DFT results

compound; case; functional; average Al–O bond length over 4 bonds to the defect Al [Å]
hexagonal lanthanum oxide; aluminum atom occupying a lanthanum lattice site, charge +1, C1 but nearly Cs symmetry; HSE06 at r²SCAN's lattice; 1.799
cubic yttrium oxide; aluminum atom occupying an yttrium lattice site, charge +1, C1 but nearly C2 symmetry; RPBE at r²SCAN's lattice; 1.866